We ran PBEsol+D3 on a (0 1 0)-oriented surface of Cd3 Mg1 S2 Se2 (Cm) (8.4 Å thin film) and found that its ionization potential is 6.09 eV.